DFT results

PBE0-D3(BJ)/SMD//B3LYP-D4 predicts that V-O bond breaking by F⁻(aq) in V2O5 modeled as a VO(OH)2-OVO(OH)2 cluster (with 3 extra explicit water molecules and 1 M etchant, route where the new group first attaches to the metal) (remark: this method missed its lab check; includes the metal's uptake of water; the metal may hold too few waters; forms with a further bridge, which can be much lower, were left out) has a relative free energy of the pre-cleavage intermediate carrying a new non-aqua ligand on the metal (25 °C, sum of isolated reactants set to zero) of -30.1 kJ/mol and a Gibbs free energy of the product complex relative to the separated reactants at 25 °C of -7.2 kJ/mol.
PBE0-D3(BJ)/SMD//B3LYP-D4 gives the aqueous cleavage of the Si-Si bond of SiHF2-SiH3 (a cluster model of silicon) by OH⁻ with N(CH3)4⁺ (3 further explicit waters, etchant at 1 mol/L, its parts already together, associative path) (remark: this method missed its lab check) a Gibbs free energy of the intermediate (adduct) relative to the separated reactants at 25 °C of -57.5 kJ/mol, a free energy of the second transition state (Si–Si bond breaking with hydrogen transfer) with respect to the isolated reactants at 25 °C of -5.0 kJ/mol and a Gibbs free energy of the product complex relative to the separated reactants at 25 °C of -151.6 kJ/mol.
r²SCAN-D4/SMD//B3LYP-D4 predicts that the aqueous cleavage of the Ti-N bond of Ti(NH2)3-NHTi(NH2)3 (a cluster model of a nitrogen-rich nitride of Ti) by HF with H3O⁺ (3 further explicit waters, etchant at 1 mol/L, its parts already together, a path on which the metal first binds the new group) (remark: this method missed its lab check; includes the metal's uptake of water; the metal may hold too few waters; forms with a further bridge, which can be much lower, were left out) has a relative free energy of the pre-cleavage intermediate carrying a new non-aqua ligand on the metal (25 °C, sum of isolated reactants set to zero) of -561.5 kJ/mol and a ΔG‡(TS2) with respect to the separated reactants for Ti–N bond scission at 25 °C of -517.9 kJ/mol.
ωB97M-V/SMD//B3LYP-D4 gives the aqueous cleavage of the Si-N bond of Si(NHSiH3)3-NH2 (a cluster model of silicon nitride) by two HF (3 further explicit waters, etchant at 1 mol/L, its parts already together, associative path) (remark: this method missed its lab check) a Gibbs free energy of the intermediate (adduct) relative to the separated reactants at 25 °C of -44.2 kJ/mol.